Calculated properties

Crystal  Symmetry  Case  Theory  Remark  Result
HCHO adsorbed on Ru(0001) precovered with 1.3 dmbd per nm²  -  1.59 nm² cell, dmbd: 2,3-dimethylbutadiene  optB88-vdW//rev-vdW-DF2  the same calculation in rev-vdW-DF2 missed its lab check on clean surfaces  chemisorption or physisorption energy (negative if bound) -1.46 eV
gaseous AsO2Cl  -  name: chlorodioxoarsenic  binary-encounter-Bethe (BEB) theory on G0W0 levels//ωB97X-D3(BJ)  this method missed its lab check  peak value of the total electron ionisation cross-section Q$_{ion}$ 9.08 Å²
α-cristobalite SiO2(101) with 4.9 single silanols per nm²  -  band of the O-H stretch of hydrogen-bonded OH bonded to Hf and Si (one mode per cell) at the reacting site before the step O-HfBr3* + NH3 → O-HfBr2(NH2)* + HBr (earlier: HfBr4 binds at O-H and loses Br as HBr), 1.6 nm² cell  rev-vdW-DF2  not checked against measurements  IR band intensity per simulation cell (electric field along the surface normal) 1.8 km/mol
NiSi$_2$  Fm$\bar{3}$m  vacancy-assisted Co migration, on Ni's site, paired with a vacancy of Ni, rich limits set by the pure elements or spontaneous vacancies, ignoring other compounds  PBEsol on r2SCAN geometries  the same calculation in r2SCAN missed its lab check; an upper bound; diffusion in real samples may be far faster  Ni-rich activation energy for diffusion via equilibrium vacancies 6.21 eV; Si-rich activation energy for diffusion via equilibrium vacancies 4.85 eV
InP  -  Ga-for-P substitution (GaP), charge 0, spin 1, about C3v symmetry, nucleus: In with 4 P at 2.55 to 2.56 Å, 6.55 Å from the atom with the most spin, mean of 3 alike  PBEsol on HSE06 geometries  the ground state is unsure  net unpaired spin inside the atomic Voronoi polyhedron 0.008 electrons
V_As–H complex near the Al$_2$O$_3$/cation-terminated In$_{0.5}$Ga$_{0.5}$As(001) interface  -  7.9 Å into the In0.5Ga0.5As from interface 1, the upper cation-terminated (001) face of In0.5Ga0.5As against Al2O3  HSE06  one site in one model  total spin magnetisation in charge state 0 0.00 μ_B; closest-neighbor bond length of the H atom, to Ga, charge state 0 1.571 angstrom; intrinsic atomic orbital charge, H atom, q = 0 -0.13 e
reaction Ir(C2H4)2(acac)* → Ir(C2H4)(acac)* + C2H4* on Ir(111) precovered with 5.6 NH per nm²  -  1.61 nm² cell, acac: acetylacetonate  harmonic transition-state theory on r2SCAN+rVV10//rev-vdW-DF2  the same calculation in rev-vdW-DF2 missed its lab check on clean surfaces' barriers; the layer has a lower arrangement that the search missed; the layer rearranges into a higher form than its reference, and a lower one may exist; the search may have missed a lower arrangement of the layer; any barrier to entering the layer is left out; may be too fast, as any rise to the separated fragments isn't counted  log10 of the probability of reaction per impinging gas molecule at 300 °C, provided the layer does not block it 0.0
CuCl2(001)  -  reaction Cu* + Cl* + CH3COOH(g) → Cu(CH3COO)* + HCl(g) at a top Cu atom (originally bonded to 4 Cl), 1.67 nm² cell  rev-vdW-DF2//r2SCAN+rVV10  not checked against measurements; a lower magnetic state may exist; its electronic state is in doubt  energy of reaction for ligand uptake 0.60 eV
near-interface V_Ga at SiO$_2$/GaN(1$\bar{1}$00)  -  6.2 Å into the GaN from interface 2, at a site bonded to 4 N  HSE06  one site in one model; the defect moves or rebonds away from this site; this method missed its lab check  E(+3/+2) − E$_V$, with E$_V$ of GaN 0.61 eV; E$_{CBM}$(GaN) − ε(+3/+2) 2.60 eV; Fermi level above the amorphous SiO$_2$ VBM at which charge states +3 and +2 have equal formation energy 1.88 eV; separation between the amorphous SiO$_2$ conduction-band edge and the +3/+2 trap level, E$_C$ − E$_t$ 5.59 eV; E(+2/0) − E$_V$, with E$_V$ of GaN 0.92 eV; E$_{CBM}$(GaN) − ε(+2/0) 2.29 eV
clean GaP(001)-2×4 with mixed dimers  -  reaction PH2C(CH3)3(g) → PHC(CH3)3* + H* (dissociative adsorption; PHC(CH3)3 goes to the Ga atom and H to the P atom) at the two atoms of one dimer (bare Ga and bare P), 2.36 nm² cell  r2SCAN+rVV10  -  ZPE correction to the activation energy relative to the adsorbed state -0.12 eV; zero-point energy of the transition state relative to that of the isolated reactants -0.09 eV; zero-point energy correction to the adsorption energy before reaction 0.03 eV; ΔZPE of reaction from the separated reactants to the product -0.01 eV
Mo interstitial in a-CaMgSi$_2$O$_6$  -  charge +3, mean over cells  r2SCAN+rVV10 on r2SCAN geometries  not checked against measurements; a learned potential made the glass; a lower path may be missing  E$_m$ (10 Å, from lowest-energy site) 4.26 eV
gas-phase abstraction pathway from SiF$_4$ + SiCl$_3$ to SiF$_3$ + SiCl$_3$F  -  -  ωB97M-V//ωB97X-D3(BJ)  -  quantum tunnelling correction factor at 100 °C from the Eckart model for the highest transition state 1; quantum tunnelling correction factor at 200 °C from the Eckart model for the highest transition state 1; quantum tunnelling correction factor at 300 °C from the Eckart model for the highest transition state 1; quantum tunnelling correction factor at 400 °C from the Eckart model for the highest transition state 1
aqueous SiF$_3$-NHSi(CH$_3$)$_3$ + HF + H$_3$O⁺ reaction (Si–N cleavage, SiCN cluster model)  -  3 further explicit waters, etchant at 1 mol/L, its parts already together, associative path  ωB97M-V/SMD//B3LYP-D4  this method missed its lab check; no saddle was found, so a constrained structure stands in for it  electronic energy of TS1 (Si–F bond formation and H transfer) relative to the separated reactants -19.9 kJ mol⁻¹
Ga$_2$O$_3$ in the amorphous phase  -  O atom (neighbours Ga at 1.86 Å (which has 4 O), Ga at 1.90 Å (5 O), Ga at 2.02 Å (6 O)), defect-free, quenched sample 8, 1 eV broadening, energy scale calibrated to ZnO's measured peak  r2SCAN with a full core hole  not checked against measurements; a learned potential made the glass  O K-edge absorption cross section at the 1st of 3 peaks 1.21 Mb; σ$_{abs}$ at O K-edge peak 2 of 3 1.19 Mb; absolute height of the 3rd of 3 oxygen K-edge absorption peaks 0.34 Mb
Si  -  substitutional Ag neighboring an interstitial H atom (Ag$_{Si}$–H$_{i}$), charge 0, spin 1, about C3v symmetry, nucleus: Si with 4 Si at 2.33 to 2.36 Å, 2.33 Å from the atom with the most spin, mean of 6 alike  DD-PBE0 on HSE06 geometries  not fully relaxed  net unpaired spin inside the atomic Voronoi polyhedron 0.032 electrons
zircon (ZrSiO$_4$)  -  P-for-Si substitution neighboring a missing O atom (PSi–VO), charge 0, spin 1/2, about Cs symmetry, nucleus: Si with 4 O at 1.62 to 1.63 Å, 7.3 Å from the atom with the most spin  r2SCAN on HSE06 geometries  -  net unpaired spin inside the atomic Voronoi polyhedron 0.002 electrons
Mo(110) with no preadsorbed species  -  band of the antisymmetric Mo-C stretch of C bonded to Co, three Mo and O (mixed with the Co-C stretch of C bonded to Co, three Mo and O; the lower in wavenumber of 2 such; one mode per cell) at the reacting site after the step CoCp(CO)2 → Co(C5H5)(CO)* + CO*, 1.1 nm² cell  r2SCAN+rVV10  such values missed their lab check in r2SCAN+rVV10; the product may have lower forms  harmonic normal-mode frequency 303 cm⁻¹; harmonic frequency of the deuterated isotopologue (D replacing H) 300 cm⁻¹
Si–Ge bond cleavage in SiH(OH)$_2$-GeH$_3$ (SiGe cluster model) by HF$_2$⁻ and NH$_4$⁺ in aqueous solution  -  3 further explicit waters, etchant at 1 mol/L, its parts already together, associative path  ωB97M-V/SMD//B3LYP-D4  this method missed its lab check  E$_{el}$(reactant complex) − E$_{el}$(separated reactants) -38.1 kJ mol⁻¹; electronic energy of the first saddle point (Si–F bond formation) measured from the separated reactants -15.1 kJ mol⁻¹; electronic energy of adduct IM1 with respect to the separated reactants -32.0 kJ mol⁻¹; electronic energy ΔE of the second TS (rupture of the Si–Ge bond) measured from the separated reactants -20.2 kJ mol⁻¹; ΔE$_{elec}$ of INT2 (bond broken, new group on the center) vs. separated reactants -40.6 kJ mol⁻¹; electronic energy ΔE of the third TS (transfer of H) measured from the isolated reactants -33.6 kJ mol⁻¹
amorphous In-Ga-Zn-O (In:Ga:Zn = 10:1:1)  -  Zn atom (neighbours O at 1.91, 2.02 and 2.03 Å; H at 1.54 Å; nearest metal Ga at 3.04 Å; 1.54 Å from the defect) at an O vacancy with one H 3.3 Å away (charge -1; as H on metal; the missing O was bonded to 2 Ga and 1 Zn; the metals nearest to the vacant site are Ga at 1.6 Å, In at 2.0 Å, Ga at 2.2 Å, Zn at 3.3 Å and In at 3.7 Å)  LAK on r2SCAN geometries  such values missed their lab check; a learned potential made the glass; it may ionize in a larger cell; metals trap two of the electrons, and in HSE06 such forms are almost never as stable as charge +1; includes a lasting rearrangement of the glass  ⁶⁷Zn NQCC (C_Q) 29.1 MHz; η$_Q$ 0.51
one added water molecule (whole or as two hydroxyls) in amorphous InGaZnO4 of low density (5.53 g/cm³)  -  Fermi level at the conduction band minimum, against water vapour  HSE06  a learned potential made the glass; not checked against measurements, and a related check on crystals missed; without dispersion  site-to-site standard deviation of the formation energy at void-adjacent sites for the dissociated form (two OH), q = 0 0.34 eV
reaction dmap* → CH3CHCH2N(CH3)CH3* + O* on Al-terminated Ni2Al3(10-11)  -  dmap: 1-dimethylamino-2-propoxide  RPBE//rev-vdW-DF2  -  forward activation barrier from the adsorbed reactant 1.42 eV
monoclinic ZrO$_2$  P2$_1$/c  Cl-for-O substitution neighboring an Y-for-Zr substitution (ClO–YZr), charge +1, spin 1/2, on the O site with 3 Zr at a mean 2.09 Å, about C1 symmetry, nucleus: Zr with 6 O at 2.02 to 2.30 Å and 1 Cl at 2.47 Å, 2.3 Å from the atom with the most spin  DD-PBE0 on HSE06 geometries  this charge is never the stable one  C$_Q$(⁹¹Zr) 52.3 MHz; net unpaired spin inside the atomic Voronoi polyhedron -0.008 electrons
amorphous In-Ga-Zn oxide (In:Ga:Zn = 2:1:3)  -  O atom (bonded to 2 In and 2 Zn; 3.48 Å from the defect) at interstitial H (charge -1; as a hydroxyl; nearest metals Zn at 2.4 Å, Zn at 2.5 Å, Ga at 2.5 Å, In at 2.8 Å and Ga at 3.0 Å)  HSE06 on r2SCAN geometries  such values missed their lab check; a learned potential made the glass; metals trap two of the electrons, and in HSE06 such forms are almost never as stable as charge +1; includes a lasting rearrangement of the glass  ¹⁷O QCC (C_Q) -4.11 MHz
α-Al$_2$O$_3$(1$\bar{1}$02) (initially bare) after replacement of 0.8 O/nm² with 2 Cl per O  -  reaction O(surface) + Cl2(g) → 2 Cl(surface) + 1/2 O2(g), 1.22 nm² cell  HSE06//r2SCAN+rVV10  not checked against measurements  average reaction energy from zero to this coverage -0.24 eV
adsorbed Ta(CH$_3$OH)(CH$_3$O)$_3$(NH) species on the N-terminated (10$\bar{1}$1) facet of ε-phase TaN  -  -  RPBE//rev-vdW-DF2  the same calculation in rev-vdW-DF2 missed its lab check  formation energy E$_f$ with respect to solid tantalum and gaseous CH$_4$, H$_2$O, NH$_3$ and H$_2$ 0.72 eV
bare TiN(100) surface  -  surface Ti atom (bonded to 5 N, and to C of the adsorbate; 0.1 Å below the adsorbate-free surface's top heavy atom; one of 2 alike) beside intact adsorbed BMe3, coverage 0.86 per nm²  RPBE ΔSCF on r2SCAN+rVV10 geometries  its lab check passed, but had no case like this  Ti 2p3/2 binding energy shift relative to the substrate peak 0.04 eV
bare (110)-oriented tungsten surface  -  surface W atom (bonded to H and 10 W, and to 2 C of the adsorbate; 0.1 Å above the adsorbate-free surface's top heavy atom) beside intact adsorbed (2,4-dimethylpentadienyl)(ethylcyclopentadienyl)ruthenium, coverage 0.88 per nm²  PBEsol ΔSCF on r2SCAN+rVV10 geometries  its lab check passed, but had no case like this; partly dissociated, with a bond stretched by over 18%  W 4f7/2 binding energy (referenced to the Fermi level, calibrated to one measured line) 31.46 eV; W 4f7/2 binding energy shift relative to the substrate peak 0.07 eV
R-type (parallel) bilayer GaS sliding from the AbbA BccB state to the AbbA CaaC state  -  under a vertical pressure of 4 GPa, sites lettered from the bottom, anions in capitals  optB86b-vdW  not checked against measurements  in-plane lattice parameter a constrained to the monolayer value 3.592 angstrom; change in the electrostatic potential step (top vacuum minus bottom vacuum) 73.3 mV; switchable out-of-plane polarization P_2D (half the absolute change in dipole per area) 0.325 pC/m; maximum interlayer shear stress 934 MPa; 2D elastic stiffness c$_{11}$ (single layer) 86.4 N/m; 2D elastic stiffness c$_{12}$ (single layer) 20.1 N/m
Ga on Hf's site near the interface of amorphous HfO2 on amorphous InGa3Zn2O8  -  5.8 Å into the amorphous HfO2 from interface 2, at a site bonded to 7 O  r2SCAN  one site in one model; shallow levels aren't counted; includes a wider rearrangement of the stack  stable charge state at the a-InGa$_3$Zn$_2$O$_8$ VBM 1 e; stable charge state at the CBM of amorphous InGa$_3$Zn$_2$O$_8$ -1 e
MgO  -  Ga-for-Mg substitution neighboring a missing Mg atom (GaMg–VMg), in its lowest form at each charge  HSE06  the supercell may bias an open shell's anisotropy; not checked against measurements  Fermi level above E$_V$ at which the stable charge state changes between +1 and 0, for a hydrostatic volume change of -1.5% 0.398 eV; Fermi level above E$_V$ at which the stable charge state changes between +1 and 0, for a hydrostatic volume change of +1.5% 0.426 eV; ε(+1/0) − E$_{VBM}$ at -2% (001) biaxial strain, lowest-energy orientation 0.321 eV; ε(+1/0) − E$_{VBM}$ at +2% (001) biaxial strain, lowest-energy orientation 0.404 eV; CTL (+1/0) from the valence band edge at -1% strain, [110] uniaxial loading, most favourable orientation 0.360 eV; CTL (+1/0) from the valence band edge at +1% strain, [110] uniaxial loading, most favourable orientation 0.379 eV
amorphous In-Ga-O with In:Ga = 1:5  -  O atom (bonded to 1 In and 2 Ga; 3.99 Å from the defect) at an O vacancy holding two H (charge +2; as one H on metal and a hydroxyl; the missing O was bonded to 1 In and 2 Ga; nearest metals Ga at 1.8 Å, Ga at 1.9 Å, In at 2.5 Å, Ga at 3.2 Å and Ga at 3.6 Å)  HSE06 on r2SCAN geometries  such values missed their lab check; a learned potential made the glass  ¹⁷O QCC (C_Q) 5.45 MHz
bare (110)-oriented tantalum surface  -  ordered monolayer of the carboxylic acid C12H24O3 (R-COOH → RCOO* + ½ H2, R = 11-hydroxyundecyl), 3.72 molecules per nm², 2 per cell  optB88-vdW on rev-vdW-DF2 geometries  not checked against measurements; noisy by about 0.05 eV  bare-surface work function Φ$_0$ 4.99 eV